DFT results

RbK2Tl3I6 (space group C2/m) was studied in DFT (PBEsol) (remark: doubtful: it relaxed to a cell whose proportions differ from the given one's by over 8%), where its mean electron effective mass equals 0.39 electron masses.
Cu2Ga4S6IBr (space group P1) was studied in DFT (PBEsol) (remark: doubtful: it relaxed to a cell whose proportions differ from the given one's by over 8%), where its mean electron effective mass equals 0.20 electron masses.
Within TM, rhombohedral Sn3PtS8 (space group R-3m) is found to have a mean electron effective mass of 0.48 electron masses.
K2TiBr4I2 (space group C2/m) was studied in HSE06 hybrid DFT (remark: doubtful), where its mean electron effective mass equals 2.16 electron masses.
triclinic Mg2AsP7 (space group P1) was studied in r²SCAN+rVV10, where its mean electron effective mass equals 0.41 electron masses.
Within WC, MgHfO3 (space group R-3) is found to have a mean electron effective mass of 1.93 electron masses.
Within HSE06 hybrid DFT, orthorhombic perovskite KNbO3 is found to have a mean electron effective mass of 0.53 electron masses.
Within r²SCAN+rVV10, monoclinic Hf4S7Se (space group Cm) (remark: doubtful) is found to have a mean electron effective mass of 0.60 electron masses.
monoclinic CsZnAs (space group C2/m) was studied in LDA+U, where its mean electron effective mass equals 0.18 electron masses.
HfSiGe5C7 (space group Cm) was studied in GFN1-xTB (tight binding), where its mean electron effective mass equals 1.24 electron masses.
Cu2AgAuGa4O8 (space group C2/m) was studied in r2SCAN meta-GGA, where its mean electron effective mass equals 0.55 electron masses.
Within rev-vdW-DF2, InRhBr6 (space group C2) is found to have a mean electron effective mass of 1.73 electron masses.
A freestanding sheet of triclinic Re2S3Se (space group P-1) (1 layer) was studied in r²SCAN+D3(BJ), where its mean electron effective mass equals 0.58 electron masses.
Within r²SCAN+D3(BJ), monoclinic WMo2S5Te (space group Cm) is found to have a mean electron effective mass of 0.64 electron masses.
Mg2CdHgSeTe3 (space group Pm) was studied in DFT (PBEsol), where its mean electron effective mass equals 0.11 electron masses.
Within OFR2, orthorhombic Al3InPAsSb2 (space group Amm2) is found to have a mean electron effective mass of 0.18 electron masses.